Computed values

Calculations on PtPdSi2 [Pmn2_1] (+1.2% uniaxial deformation along [100]) with DFT (PBE) yield a mean atomic volume of 15.3 Å³/atom.

Calculations on TaWC2 [P4/mmm] with DFT (PBEsol) yield a mean atomic volume of 10.6 Å³/atom.

With DFT (PBEsol), we obtain for Nb4AsP3 [C2] a mean atomic volume of 15.9 Å³/atom.

Calculations on HgCd3S2Te2 [P3m1] with PET-OMat-S (machine-learned potential) yield a formation energy per atom of -0.42 eV atom⁻¹.

Calculations on Cr2OSeI2 [Pmm2] with rev-vdW-DF2 yield a volumetric mass density of 5.282 g/cc, an average nearest-neighbor distance of 2.394 Å, an a of 3.516 Å, a cell length b of 4.781 Å, a lattice parameter c of 8.468 Å and a mean distance d_avg of the 2 nearest atoms from the I site of 2.737 Å.

With DFT (PBE), we obtain for Nb6V4Pt5 [P42/mnm] an a of 9.757 Å and a lattice parameter c of 5.088 Å.

Calculations on a sheet of MoTe2 (+0.75% in-plane uniaxial strain perpendicular to the shortest lattice vector) with DFT (PBE) yield a transverse in-plane strain ε_trans of -0.622 %.

Calculations on SiTi [Fm-3m] (-1.5% biaxial strain in (001), no Poisson relaxation) with DFT (PBEsol) yield an electronic DOS g(E_F) of 0.280 states/eV per atom, a mean carrier speed at the Fermi energy of 3.213 10⁵ m/s and a mean biaxial stress (tension positive) of -5.168 GPa.

Calculations on LiCrMn3O8 [P-1] with PBE+U yield a largest local magnetic moment (spin contribution) of 2.729 μ_B.

With SevenNet-l3i5 (machine-learned potential), we obtain for HfSO5 [Pnma] (remark: without LO-TO splitting) an ω_max(Γ) of 1147 cm-1.

Calculations on CdIn2GeO6 [P-6m2] with DFT (r2SCAN) yield an a of 3.482 Å, a lattice parameter c of 12.43 Å, a volumetric mass density of 6.500 g/cc and an average nearest-neighbor distance of 1.986 Å.

With DFT (PBEsol), we obtain for BaCdBiF [P4/nmm] a formation energy per atom of -1.74 eV atom⁻¹.

Calculations on NiSi [Pmmn] (+1.2% uniaxial strain along [010]) with DFT-LDA yield a DOS within ~0.2 eV of E_F of 0.266 states/eV per atom, a mean carrier speed at the Fermi energy of 5.804 10⁵ m/s, an E_strain of 0.371 meV per atom and an applied uniaxial stress (σ > 0 for tension) of 0.661 GPa.

Calculations on Pt5PdGe2Si [Amm2] with MACE-MPA-0 (machine-learned potential) yield a formation energy per atom of -0.50 eV atom⁻¹.

Calculations on a sheet of MoWSe4 with WC (remark: doubtful: the gap is so narrow that the bands may be crossed or inverted) yield a calculated E_g^dir of 0.073 eV.

Calculations on In5Al3P4As4 [Cm] with SevenNet-l3i5+D3(BJ) (machine-learned potential) (remark: without LO-TO splitting) yield an ω_max(Γ) of 401 cm-1.